NbMo2S5Se (Cm) | rev-vdW-DF2 | volume: 18.5 Å³ per atom